Calculated properties

1. 2-atom Zn cluster on the bare ZrN(100) surface, lowest-energy flat-lying configuration: r2SCAN+rVV10 d_min(Zn-Zn) in the cluster 2.88 Å, distance to the nearest surface N atom 2.19 Å, net atomic charge summed over the cluster, Bader method -0.73 e, cluster-projected net spin moment, Hirshfeld scheme 0.0 Bohr magnetons, adhesion energy from a single-point free-cluster reference at the supported geometry (positive if bound) 2.07 eV